First-principles data

According to r2SCAN, Pd2PtGa2 [Cmc21] has a volume of 15.1 Å³/atom.

According to r²SCAN+rVV10, K<sub>2</sub>Tl<sub>2</sub>SnBr<sub>6</sub> (potassium thallium tin bromide) [C2/m, monoclinic] has an average K Bader charge of 0.84 e, an average Tl Bader charge of 0.68 e, an average Sn Bader charge of 1.19 e and an average Br Bader charge of -0.70 e.

According to r2SCAN, Nb2VFe3 [R-3m] has an EFG V<sub>zz</sub> (Nb) of -0.35 ×10²¹ V/m², an EFG asymmetry parameter η at the Nb site of 0.00, a modulus of the niobium nuclear quadrupole coupling e²Qq/h of 2.71 MHz, a highest-frequency Nb NQR line of 0.451 MHz, an EFG V<sub>zz</sub> (V) of -1.61 ×10²¹ V/m² and an EFG asymmetry parameter η at the V site of 0.00.

At the r2SCAN level, Ti2Nb4C3As3 [C2/c] shows a Ti 3d PDOS per atom integrated over occupied states of 2.9, an occupied Ti 3d band center relative to the Fermi level of -2.90 eV, a Nb 4d PDOS per atom integrated over occupied states of 4.1, a C 2p PDOS per atom integrated over occupied states of 3.3, an occupied C 2p band center relative to the Fermi level of -4.25 eV and an As 4s PDOS per atom integrated over occupied states of 1.5.

According to HSE06, TlSmP<sub>2</sub>Se<sub>6</sub> [P2<sub>1</sub>, monoclinic] (remark: 4f levels left out) has a theoretical bandgap energy of 2.09 eV.

At the r2SCAN level, V<sub>6</sub>CP<sub>2</sub> [C2/m, monoclinic] shows an elastic tensor component C<sub>11</sub> of 283 GPa, an elastic tensor component C<sub>12</sub> of 168 GPa, an elastic tensor component C<sub>13</sub> of 180 GPa, an elastic tensor component C<sub>22</sub> of 370 GPa, an elastic tensor component C<sub>23</sub> of 129 GPa and an elastic tensor component C<sub>33</sub> of 429 GPa.

According to r²SCAN with spin–orbit coupling, CaGa<sub>6</sub>Se<sub>10</sub> (calcium gallium selenide) [C2, monoclinic] has a spin splitting ΔE<sub>VB</sub> of 0.00 meV, a spin-splitting parameter α of the valence band of 0.12 eV Å and a spin splitting of the conduction band of 0.00 meV.

At the r²SCAN+rVV10 level, C12H20Cl8N2Ni3O2 [P-1] shows a net magnetization of 0.00 μB per atom.